Relaxed structures from a DFT study of a Ge vacancy near the interface of SiO2 on Si0.75Ge0.25(001) strained to Si

They can include metastable forms and reference structures, such as a clean host or a free molecule. Learned potentials proposed many of the starting structures, and made any amorphous part.

A periodic cell (Ge39H12O138Si226, charge -1, net moment 1 μB), relaxed in HSE06:
415
Lattice="10.8886 10.8886 0 -10.8886 10.8886 0 0.5327 0.1803 30.2467" pbc="T T T"
O -8.057 8.189 0.184
O 2.8 8.208 0.153
O -2.564 2.7 0.294
O -2.547 13.583 0.264
Si 1.662 7.104 0.616
Si 3.931 9.32 0.627
Si -6.474 15.015 0.645
Si 1.668 17.986 0.623
Si -6.946 9.318 0.659
Si -9.592 12.168 0.729
Si 1.295 12.168 0.745
Si 4.416 15.002 0.67
Si -3.414 7.389 0.815
Si -1.723 9.132 0.802
Si 7.25 12.438 0.797
Si -3.645 12.477 0.805
Si -1.443 14.664 0.847
Si -3.423 18.266 0.764
Si -1.732 19.996 0.755
Si -1.445 3.77 0.87
Si 2.828 5.423 1.849
Si 5.572 8.201 1.914
Si 2.82 16.304 1.882
Si -2.56 5.518 2.007
Si -5.299 8.209 1.975
Si 0.113 8.207 2.007
Si -8.058 10.93 2
Si 2.826 10.91 1.998
Si -2.563 16.405 1.963
Si 0.1 19.096 1.974
Si 8.296 10.826 2.118
Si -2.597 10.878 2.141
Si 5.679 13.634 2.087
Si -5.196 13.715 2.1
Si 0.064 2.6 2.2
Si 0.05 13.501 2.196
Si 4.241 6.755 3.247
Si 1.527 4.072 3.318
Si -6.681 6.781 3.281
Si -6.667 12.322 3.332
Si 1.497 14.953 3.348
Si -3.889 4.136 3.418
Si -1.178 6.805 3.4
Si -9.419 9.549 3.355
Si 6.865 9.49 3.401
Si -4.032 9.563 3.433
Si 1.491 9.551 3.387
Si 4.215 12.259 3.358
Si -1.199 17.697 3.356
Si 9.617 12.153 3.526
Si -3.926 15.153 3.451
Si -1.288 12.221 3.562
Si 2.918 8.145 4.654
Si -8.021 8.173 4.672
Si -2.587 8.19 4.725
Si 2.874 13.631 4.729
Si -7.953 13.711 4.731
Si -2.748 18.861 4.719
Si -2.576 2.735 4.793
Ge 0.162 5.405 4.766
Ge 0.12 10.839 4.845
Ge 5.527 10.845 4.791
Ge -5.376 10.94 4.798
Si -2.608 13.729 4.798
Ge 0.107 16.31 4.764
Ge 5.537 16.333 4.754
Ge 5.785 5.849 4.877
Ge 0.093 21.667 4.856
Ge 1.564 6.823 6.133
Si -6.73 9.516 6.136
Ge -9.359 12.29 6.128
Si -6.57 15.117 6.093
Ge 1.521 17.717 6.133
Si -1.368 20.252 6.139
Si -1.215 4.048 6.171
Ge -3.942 6.837 6.152
Si 4.325 9.311 6.162
Si -1.273 9.488 6.194
Ge -3.962 12.339 6.183
Ge 1.518 12.274 6.177
Ge 6.933 12.254 6.174
Si 4.194 14.957 6.157
Si -1.383 15.129 6.22
Si -2.575 5.417 7.513
Si 2.904 5.428 7.536
Si 5.834 7.81 7.474
Si 0.126 8.149 7.516
Si -5.347 8.204 7.523
Si 2.924 10.783 7.5
Si 8.294 10.819 7.53
Si -8.04 10.886 7.526
Si -2.597 10.904 7.536
Si 5.554 13.623 7.536
Si -5.342 13.715 7.534
Si 0.059 13.692 7.534
Si 2.868 16.33 7.535
Si -2.851 16.641 7.532
Si 0.088 19.04 7.524
Si 0.128 2.708 7.55
Si 6.938 9.419 8.849
Si 4.195 12.233 8.845
Si -6.697 12.304 8.84
Si 1.526 4.055 8.871
Si -1.233 6.79 8.863
Si 4.247 6.795 8.903
Si -3.967 9.544 8.88
Si 1.504 9.496 8.864
Si 9.631 12.226 8.886
Si -1.257 12.286 8.898
Si -3.938 15.033 8.886
Si 1.508 14.952 8.878
Si 6.956 14.953 8.878
Si -1.26 17.693 8.893
Si 4.201 17.722 8.894
Si 1.471 20.403 8.859
Ge 0.127 5.399 10.245
Si -2.591 8.161 10.2
Ge 5.543 10.85 10.214
Ge -5.363 10.933 10.243
Ge 0.121 10.867 10.25
Si 2.883 13.601 10.239
Si 2.876 8.185 10.252
Si -8.007 13.623 10.267
Si 8.301 13.61 10.269
Si -2.594 13.663 10.272
Ge -5.33 16.298 10.329
Ge 0.113 16.291 10.256
Ge 5.579 16.322 10.261
Si -2.564 19.058 10.263
Si 2.839 19.09 10.257
Ge 0.109 21.742 10.281
Si -1.279 9.479 11.607
Si -6.728 9.578 11.647
Si -1.231 4.054 11.668
Ge -3.913 6.827 11.673
Ge 1.527 6.781 11.655
Si 9.614 9.486 11.664
Si 4.171 9.557 11.658
Ge 1.535 12.249 11.658
Ge -9.357 12.251 11.665
Ge -3.998 12.319 11.687
Ge 6.891 12.268 11.668
Si -6.682 14.936 11.709
Si 4.22 14.944 11.652
Si -1.233 14.956 11.689
Ge -3.912 17.711 11.699
Ge 1.508 17.682 11.664
Si 0.145 2.716 13.024
Si 0.055 8.111 12.981
Si -5.343 8.239 12.963
Si 5.55 8.232 12.989
Si -2.654 10.822 12.955
Si 8.23 10.822 12.989
Si 0.15 13.601 13.021
Si 2.917 16.305 13.04
Si 0.055 18.997 13.015
Si -2.552 5.42 13.064
Si 2.909 5.42 13.07
Si -8.029 10.897 13.119
Si 2.863 10.894 13.111
Si 5.531 13.655 13.125
Si -2.553 16.312 13.091
Si -5.36 13.662 13.169
Si -1.274 12.173 14.225
Si 9.611 12.183 14.238
Si 1.427 9.432 14.299
Si 4.262 17.773 14.338
Si 1.431 20.324 14.314
Si 1.545 4.044 14.392
Si 4.26 6.885 14.361
Si -4.012 9.525 14.389
Si 6.874 9.523 14.413
Si 1.556 14.933 14.378
Si -1.247 6.801 14.46
Si 4.176 12.303 14.535
Si -3.913 15.016 14.491
Si 6.974 15.011 14.464
Si -1.248 17.687 14.485
Si -6.717 12.298 14.554
Si 0.008 10.751 15.568
Si 10.898 10.759 15.576
Si 2.806 8.158 15.694
Si -2.511 13.527 15.673
Si 8.371 13.539 15.676
Si 2.813 19.038 15.689
Ge 0.197 5.414 15.782
Ge -5.12 5.741 15.808
Ge 5.769 5.743 15.831
Si -2.635 8.21 15.772
Si 8.255 8.211 15.793
Ge 0.207 16.292 15.781
Si 3.006 2.965 15.935
Ge -5.307 10.905 15.882
Ge 5.576 10.916 15.886
Si 3.013 13.854 15.923
O 1.055 0.889 16.316
O 1.057 11.761 16.317
Si -0.814 14.506 16.946
Si -0.825 3.631 16.952
Si 4.199 4.599 17.061
Si 1.807 6.569 17.097
Si -6.922 9.603 17.081
Si 3.96 9.614 17.087
Si -1.485 9.747 17.055
Si 9.405 9.754 17.065
Si -3.59 12.047 17.122
Si 7.296 12.054 17.125
Si 4.204 15.488 17.05
Si 1.812 17.452 17.094
Si 0.793 2.026 17.439
O 2.302 2.634 17.438
Si 0.802 12.902 17.436
O 2.31 13.512 17.424
Ge -3.958 7.176 17.485
Ge 6.928 7.18 17.5
O 3.018 5.6 17.626
O -2.521 10.902 17.618
O 8.367 10.909 17.621
O 3.025 16.487 17.624
H -7.857 10.534 17.768
H 3.029 10.54 17.786
H -1.265 4.01 18.305
O -5.874 14.866 18.326
H -1.26 14.891 18.296
O 5.023 14.869 18.313
O 1.091 7.207 18.412
O -0.902 8.955 18.369
O -4.083 12.911 18.417
O 6.809 12.913 18.425
O 1.091 18.095 18.404
O -0.899 19.851 18.379
Si -5.551 8.567 18.612
Si 5.334 8.573 18.615
O 0.293 1.266 18.776
O 0.308 12.153 18.781
O -3.349 4.483 19.147
Si -0.263 7.679 19.14
Si -4.573 14.299 19.085
Si 6.315 14.302 19.085
O -3.349 15.368 19.143
Si -0.261 18.567 19.139
O -1.305 6.428 19.189
O -1.304 17.317 19.188
Si -2.883 6.033 19.376
Si -2.882 16.918 19.378
O -4.96 9.861 19.454
O 5.926 9.865 19.459
O -6.125 7.544 19.769
O 4.756 7.551 19.771
Si 0.024 1.272 20.361
Si 0.025 12.162 20.365
O 0.153 8.169 20.622
O -5.054 14.001 20.582
O 5.826 14.01 20.581
O 0.162 19.053 20.622
O -1.561 12.103 20.739
O 9.328 12.102 20.74
O 0.666 2.63 20.918
Si -5.256 10.426 20.946
O 0.662 13.521 20.926
O -3.14 6.333 20.965
Si 5.635 10.426 20.953
O -10.196 10.804 20.954
O 0.69 10.804 20.964
O -6.251 11.692 21.004
O 4.643 11.694 21.013
O -3.138 17.211 20.969
O -7.636 13.877 21.242
O 3.25 13.874 21.244
Si -6.315 7.689 21.375
Si 4.572 7.69 21.377
Si -6.179 13.246 21.451
Si 4.71 13.25 21.454
Si 0.032 9.459 21.585
O -3.857 10.919 21.558
O 7.035 10.913 21.567
Si 0.039 20.347 21.58
O 1.593 4.987 21.654
O 3.053 7.279 21.734
O 1.599 15.874 21.664
O 3.055 18.167 21.733
Si 1.784 3.369 21.807
O -5.959 9.221 21.778
O 4.93 9.221 21.783
O -1.55 9.727 21.824
O 9.346 9.723 21.821
Si -2.303 11.157 21.837
Si 8.591 11.152 21.839
Si 1.784 14.256 21.813
O -5.345 6.712 22.208
O 5.544 6.71 22.206
Si -3.855 6.132 22.41
Si -3.857 17.015 22.412
Si 2.334 6.097 22.567
Si 2.338 16.988 22.573
O -3.903 4.576 22.87
O -3.911 15.46 22.874
O 0.757 9.178 22.988
O -5.674 13.428 22.978
O 5.216 13.438 22.979
O 0.77 20.072 22.982
O 1.533 2.839 23.307
O -2.16 11.829 23.288
O 8.742 11.824 23.289
O 1.538 13.725 23.313
O 3.47 5.27 23.365
O 3.478 16.174 23.377
O -3.146 6.975 23.598
O -3.145 17.857 23.598
O 1.341 6.729 23.662
O 1.34 17.621 23.664
Si -4.69 14.397 23.825
Si 6.207 14.402 23.823
H 1.965 3.26 24.055
H 1.98 14.14 24.058
Si 0.665 8.099 24.18
Si 0.667 18.995 24.175
O -0.857 7.773 24.526
O -0.86 18.683 24.511
Si -2.8 12.104 24.736
Si 8.093 12.102 24.733
O -3.682 13.457 24.66
O 7.215 13.456 24.651
Si 3.918 5.128 24.899
O -5.564 15.237 24.895
O 5.34 15.243 24.898
Si 3.93 16.016 24.909
Si -2.292 18.132 24.946
Si -2.299 7.242 24.951
O -3.707 10.824 25.183
O 7.184 10.822 25.172
O 1.386 8.684 25.479
O 1.387 19.573 25.478
O 2.737 4.236 25.565
O 4.067 6.582 25.566
O 2.754 15.103 25.558
O 4.076 17.46 25.597
O -1.564 12.356 25.742
O 9.324 12.352 25.746
O -2.165 5.843 25.768
O -2.132 16.735 25.76
O -2.94 8.391 25.904
O 7.944 8.385 25.899
O -5.449 8.844 25.997
O 5.433 8.845 25.974
H -8.028 10.631 26.121
H 2.841 10.636 26.147
Si -4.008 9.579 26.185
Si 6.876 9.575 26.171
O 0.755 2.716 26.406
O 0.768 13.584 26.404
Si -6.346 7.673 26.69
Si 4.54 7.671 26.666
Si -8.738 9.469 26.665
Si 2.142 9.46 26.677
Si -0.738 2.257 26.877
Si 2.03 3.59 26.868
Si -0.729 13.137 26.875
Si 2.037 14.47 26.862
O -1.544 3.628 27.215
Si -1.923 5.208 27.238
O -1.52 14.518 27.211
Si -1.907 16.096 27.232
O -7.658 8.408 27.287
O 3.232 8.401 27.281
O -7.769 13.534 27.585
O 3.122 13.535 27.598
O -3.961 10.209 27.683
O 6.913 10.205 27.667
O -5.591 15.051 27.659
O 5.29 15.073 27.676
O 1.619 4.795 27.847
O 5.394 6.842 27.772
O -5.499 6.857 27.812
O 1.064 9.951 27.78
O 1.619 15.691 27.816
O 1.079 20.869 27.763
O -0.707 6.037 27.939
O -5.527 12.345 27.993
O 5.382 12.372 27.985
O -3.287 16.265 28.043
O -0.704 16.93 27.952
O -3.29 5.39 28.071
O -0.549 12.077 28.091
O 10.342 12.093 28.097
Si -6.317 13.727 28.266
Si 4.574 13.739 28.273
Si -4.864 16.345 28.337
Si 6.021 16.357 28.367
Si 6.144 11.147 28.739
Si 0.568 5.543 28.817
Si 0.135 10.784 28.811
Si 11.026 10.791 28.799
Si -4.741 11.142 28.757
Si 0.583 16.427 28.809
O 9.931 9.772 29.425
O 1.363 6.745 29.54
O -0.96 9.78 29.466
O 5.069 10.236 29.534
O 1.398 17.614 29.535
H -3.154 7.334 29.625
O -5.785 10.205 29.564
H -3.147 18.212 29.57
O 7.208 11.835 29.729
O -3.698 11.857 29.751
O -6.462 14.03 29.846
O 0.002 4.471 29.87
O 4.423 14.034 29.855
O 0.032 15.343 29.857
O -5.11 16.262 29.938
H 2.388 2.419 30.024
O 5.78 16.256 29.971
O -9.902 11.266 30.08
O 0.994 11.275 30.077
H 2.394 13.316 30.052

A periodic cell (Ge39H12O138Si226, charge -2), relaxed in HSE06:
415
Lattice="10.8886 10.8886 0 -10.8886 10.8886 0 0.5327 0.1803 30.2467" pbc="T T T"
O -8.142 8.225 0.236
O 2.8 8.22 0.174
O -2.575 2.729 0.275
O -2.61 13.646 0.331
Si 1.65 7.121 0.625
Si 1.288 1.296 0.736
Si -6.984 9.327 0.673
Si 3.927 9.332 0.665
Si 1.264 12.2 0.74
Si -6.479 15.032 0.68
Si 4.393 15.027 0.67
Si 1.602 18.002 0.688
Si -3.441 7.403 0.805
Si -1.756 9.148 0.788
Si 7.246 12.466 0.79
Si -3.452 18.288 0.827
Si -1.752 20.008 0.793
Si -1.454 3.791 0.862
Si -3.688 12.516 0.865
Si -1.506 14.72 0.934
Si 2.811 5.439 1.862
Si 2.794 16.316 1.894
Si -2.571 5.538 1.998
Si -5.325 8.212 1.973
Si 0.084 8.231 1.989
Si 5.56 8.225 1.991
Si -8.072 10.94 2.006
Si 2.803 10.948 1.99
Si -2.618 10.888 2.144
Si 8.285 10.862 2.121
Si 5.669 13.668 2.07
Si -2.624 16.46 2.099
Si 0.015 19.084 2.09
Si 0.045 2.617 2.194
Si 0.024 13.525 2.208
Si -5.223 13.762 2.186
Si 1.51 4.074 3.32
Si -6.696 6.785 3.289
Si 4.189 6.773 3.292
Si 4.181 12.328 3.335
Si -3.892 4.151 3.411
Si -1.185 6.818 3.391
Si -9.424 9.558 3.367
Si -4.047 9.56 3.432
Si 1.451 9.58 3.363
Si 6.848 9.581 3.439
Si -6.688 12.314 3.352
Si 1.451 14.995 3.364
Si 9.615 12.175 3.531
Si -1.316 12.235 3.568
Si -3.977 15.207 3.588
Si -1.361 17.777 3.573
Si 2.877 8.203 4.642
Si -8.03 8.175 4.683
Si -2.594 8.193 4.723
Si -8.013 13.661 4.734
Si 2.841 13.668 4.727
Si -2.582 2.752 4.794
Ge 0.157 5.421 4.763
Ge -5.383 10.932 4.807
Ge 0.103 10.858 4.845
Ge 5.465 10.928 4.773
Si -2.615 13.729 4.837
Ge 0.064 16.331 4.806
Ge 5.532 16.338 4.755
Ge 0.122 21.709 4.852
Ge 5.535 5.757 5.029
Si 8.008 8.209 4.996
Ge 1.575 6.827 6.124
Si 4.374 9.295 6.11
Si -6.733 9.508 6.146
Si -6.69 14.995 6.139
Ge 1.516 17.721 6.15
Si -1.214 4.06 6.168
Ge -3.943 6.837 6.153
Si -1.27 9.482 6.191
Ge -9.371 12.285 6.157
Ge -3.965 12.318 6.199
Ge 1.546 12.251 6.174
Ge 6.932 12.267 6.171
Si 4.192 14.963 6.159
Si -1.293 20.375 6.186
Si -1.338 15.066 6.269
Si 6.211 7.584 6.841
Si -2.572 5.421 7.514
Si 0.137 8.144 7.509
Si -5.345 8.199 7.53
Si 2.968 10.75 7.45
Si -8.042 10.873 7.54
Si -2.588 10.887 7.544
Si 0.102 13.642 7.543
Si 5.556 13.628 7.534
Si 2.871 16.328 7.541
Si -2.812 16.545 7.507
Si 0.088 19.04 7.541
Si 0.13 2.73 7.56
Si 2.897 5.431 7.555
Si 8.318 10.875 7.56
Si -5.342 13.681 7.559
Si 6.971 9.282 8.638
Si 4.455 6.813 8.653
Si 1.559 9.469 8.835
Si 4.222 12.194 8.82
Si 1.524 4.067 8.884
Si -1.222 6.788 8.86
Si -3.961 9.532 8.888
Si -1.222 12.245 8.904
Si -6.695 12.278 8.859
Si 9.642 12.265 8.908
Si 1.539 14.921 8.883
Si -3.89 14.976 8.891
Si 6.961 14.954 8.877
Si -1.243 17.635 8.873
Si 4.205 17.717 8.901
Si 1.477 20.389 8.875
Si 3.004 8.118 10.113
Ge 5.605 10.743 10.091
Si -2.579 8.151 10.202
Ge 0.167 10.823 10.236
Si 2.92 13.566 10.226
Ge -5.311 16.304 10.247
Ge 0.143 16.27 10.248
Si -2.556 19.038 10.19
Ge 0.128 5.399 10.255
Ge -5.354 10.914 10.257
Si -8.002 13.621 10.264
Si -2.568 13.612 10.277
Si 8.305 13.622 10.283
Ge 5.587 16.317 10.262
Si 2.849 19.081 10.27
Ge 0.114 21.745 10.279
Ge 1.601 6.784 11.585
Si -1.248 9.458 11.6
Si 4.208 9.518 11.583
Ge 1.558 12.227 11.644
Ge 6.894 12.207 11.606
Si 4.238 14.919 11.644
Ge -3.894 17.695 11.646
Si -1.275 20.345 11.623
Si -1.226 4.058 11.681
Ge -3.901 6.817 11.674
Si -6.716 9.562 11.659
Ge -9.346 12.244 11.663
Ge -3.974 12.289 11.697
Si -6.647 14.944 11.667
Si -1.21 14.932 11.677
Ge 1.526 17.655 11.667
Si 0.108 8.089 12.944
Si 5.572 8.211 12.948
Si 0.156 2.708 13.02
Si 2.934 5.41 13.038
Si -5.33 8.224 12.969
Si -2.627 10.793 12.956
Si 8.245 10.798 12.958
Si 0.172 13.58 13.009
Si 2.939 16.281 13.037
Si 0.063 18.985 12.994
Si -2.541 5.416 13.072
Si -8.019 10.89 13.119
Si 2.903 10.858 13.062
Si 5.554 13.613 13.091
Si -5.345 13.659 13.145
Si -2.54 16.302 13.058
Si -1.251 12.156 14.219
Si 9.619 12.164 14.217
Si 4.279 6.876 14.334
Si 1.456 9.421 14.274
Si 4.276 17.752 14.337
Si 1.437 20.31 14.303
Si 1.568 4.04 14.371
Si -1.213 6.796 14.44
Si -3.991 9.506 14.389
Si 6.886 9.503 14.386
Si 1.573 14.912 14.37
Si 6.983 14.984 14.446
Si -6.7 12.295 14.541
Si 4.193 12.277 14.507
Si -3.894 15.008 14.469
Si -1.239 17.672 14.464
Si 0.032 10.73 15.555
Si 10.903 10.744 15.564
Si 2.824 8.143 15.677
Si -2.494 13.517 15.656
Si 8.381 13.519 15.659
Si 2.822 19.024 15.681
Ge 0.218 5.403 15.765
Ge -5.107 5.715 15.803
Ge 5.781 5.732 15.81
Si -2.613 8.19 15.767
Si 8.261 8.195 15.776
Ge 0.22 16.28 15.764
Si 3.019 2.958 15.922
Ge -5.288 10.899 15.869
Ge 5.594 10.898 15.864
Si 3.03 13.828 15.909
O 1.055 0.869 16.32
O 1.07 11.732 16.33
Si -0.817 3.624 16.927
Si -0.799 14.494 16.931
Si 4.214 4.592 17.046
Si -1.468 9.731 17.043
Si 9.409 9.739 17.048
Si 4.213 15.467 17.043
Si 1.822 6.558 17.087
Si -6.905 9.593 17.064
Si 3.974 9.604 17.066
Si -3.569 12.039 17.11
Si 7.306 12.04 17.114
Si 1.821 17.437 17.087
Si 0.797 2.02 17.427
O 2.306 2.626 17.423
Si 0.817 12.89 17.43
O 2.328 13.492 17.415
Ge -3.944 7.154 17.481
Ge 6.931 7.171 17.49
O 3.035 5.593 17.62
O -2.497 10.895 17.607
O 8.374 10.894 17.615
O 3.031 16.465 17.616
H -7.837 10.522 17.759
H 3.045 10.531 17.765
H -1.264 4.01 18.277
O -5.856 14.857 18.311
H -1.246 14.88 18.282
O 5.031 14.856 18.314
O 1.099 7.188 18.406
O -0.89 8.943 18.365
O -4.061 12.903 18.41
O 6.82 12.901 18.417
O 1.1 18.076 18.403
O -0.889 19.838 18.363
Si -5.539 8.556 18.599
Si 5.335 8.565 18.604
O 0.296 1.28 18.777
O 0.319 12.163 18.789
Si -0.252 7.666 19.135
Si -4.558 14.29 19.073
Si 6.324 14.287 19.082
O -3.335 15.361 19.143
Si -0.252 18.559 19.13
O -3.34 4.468 19.162
O -1.298 6.418 19.204
O -1.297 17.31 19.19
Si -2.877 6.021 19.384
O -4.953 9.851 19.449
Si -2.876 16.915 19.37
O 5.926 9.856 19.455
O -6.125 7.541 19.762
O 4.742 7.551 19.764
Si 0.026 1.278 20.36
Si 0.028 12.158 20.368
O 0.165 8.162 20.618
O -5.046 13.995 20.571
O 5.831 13.992 20.578
O 0.163 19.057 20.613
O -1.56 12.097 20.74
O 9.33 12.11 20.747
O 0.67 2.631 20.929
Si -5.256 10.422 20.936
Si 5.636 10.419 20.947
O -10.196 10.806 20.95
O -3.139 6.321 20.977
O 0.69 10.798 20.964
O -6.248 11.692 20.995
O 4.638 11.684 21.014
O 0.66 13.511 20.95
O -3.136 17.211 20.963
O -7.629 13.883 21.236
O 3.25 13.869 21.244
Si -6.319 7.689 21.365
Si 4.566 7.687 21.37
Si -6.172 13.246 21.44
Si 4.709 13.24 21.451
Si 0.032 9.451 21.578
O -3.859 10.912 21.557
O 7.035 10.914 21.558
Si 0.038 20.349 21.572
O 1.595 4.986 21.667
O 3.048 7.282 21.742
O 1.597 15.87 21.665
O 3.051 18.163 21.726
Si 1.793 3.368 21.812
O -5.968 9.222 21.768
O 4.935 9.214 21.782
O -1.552 9.716 21.813
O 9.346 9.729 21.82
Si -2.304 11.147 21.834
Si 8.589 11.157 21.838
Si 1.787 14.253 21.822
O -5.351 6.716 22.205
O 5.536 6.699 22.191
Si -3.864 6.136 22.419
Si -3.861 17.017 22.402
Si 2.33 6.101 22.578
Si 2.331 16.99 22.571
O -3.926 4.584 22.891
O -3.911 15.464 22.87
O 0.747 9.176 22.989
O -5.672 13.431 22.969
O 5.209 13.431 22.978
O 0.766 20.075 22.977
O 1.555 2.832 23.312
O -2.161 11.812 23.29
O 8.727 11.827 23.292
O 1.553 13.731 23.328
O 3.466 5.281 23.381
O 3.463 16.175 23.387
O -3.163 6.984 23.611
O -3.162 17.866 23.592
O 1.33 6.732 23.67
O 1.326 17.624 23.655
Si -4.691 14.4 23.819
Si 6.184 14.401 23.834
H 1.988 3.25 24.061
H 1.96 14.175 24.075
Si 0.651 8.102 24.185
Si 0.655 18.998 24.17
O -0.873 7.78 24.529
O -0.875 18.688 24.498
O -3.678 13.461 24.648
Si -2.793 12.112 24.736
Si 8.082 12.108 24.737
O 7.199 13.46 24.659
Si 3.918 5.125 24.913
O -5.564 15.234 24.895
O 5.3 15.224 24.91
Si 3.915 16.041 24.921
Si -2.307 18.141 24.939
Si -2.314 7.253 24.964
O -3.695 10.841 25.212
O 7.171 10.828 25.178
O 1.368 8.691 25.485
O 1.37 19.57 25.478
O 2.74 4.219 25.57
O 4.063 6.574 25.59
O 2.713 15.196 25.612
O 4.107 17.5 25.566
O -1.55 12.383 25.728
O 9.316 12.366 25.745
O -2.177 5.852 25.776
O -2.152 16.744 25.754
O -2.949 8.403 25.923
O 7.934 8.395 25.894
O 5.423 8.844 25.987
O -5.452 8.885 26.03
H -8.046 10.627 26.125
H 2.828 10.64 26.143
Si -4.003 9.603 26.221
Si 6.864 9.581 26.178
O 0.752 2.712 26.426
O 0.754 13.632 26.42
Si -6.346 7.694 26.69
Si 4.527 7.675 26.685
Si -8.757 9.465 26.669
Si 2.126 9.471 26.681
Si -0.747 2.257 26.888
Si 2.024 3.597 26.882
Si -0.74 13.165 26.879
Si 2.019 14.511 26.904
O -1.546 3.636 27.22
Si -1.93 5.216 27.247
O -1.548 14.534 27.217
Si -1.922 16.117 27.232
O -7.674 8.403 27.284
O 3.214 8.409 27.284
O -7.778 13.557 27.623
O 3.12 13.553 27.582
O -3.953 10.239 27.718
O 6.903 10.213 27.671
O -5.594 15.062 27.682
O 5.295 15.071 27.68
O 1.607 4.822 27.83
O -5.504 6.861 27.801
O 5.373 6.853 27.801
O 1.049 9.973 27.779
O 1.059 20.864 27.763
O -0.717 6.054 27.942
O 1.598 15.674 27.927
O -0.705 16.951 27.925
O -5.548 12.351 28.007
O 5.355 12.367 28.008
O -3.297 16.298 28.048
O -3.297 5.394 28.08
O -0.566 12.099 28.088
O 10.318 12.08 28.098
Si -6.321 13.74 28.296
Si 4.563 13.746 28.281
Si -4.872 16.359 28.363
Si 6.013 16.364 28.369
Si 0.565 5.564 28.816
Si 0.113 10.804 28.811
Si 11.016 10.787 28.811
Si 6.138 11.15 28.756
Si -4.763 11.158 28.79
Si 0.537 16.463 28.858
O 1.366 6.762 29.533
O -0.988 9.799 29.451
O 9.94 9.762 29.457
H -3.182 7.346 29.616
O -5.811 10.196 29.565
O 5.091 10.224 29.566
O 1.34 17.661 29.578
H -3.168 18.19 29.64
O 7.212 11.855 29.721
O -3.761 11.903 29.807
O 0.004 4.486 29.864
O -6.442 14.033 29.879
O 4.394 14.058 29.856
O -0.084 15.44 29.922
H 2.392 2.44 30.041
H 2.34 13.35 30.032
O -5.107 16.267 29.963
O 5.752 16.283 29.967
O -9.895 11.286 30.066
O 0.964 11.296 30.08
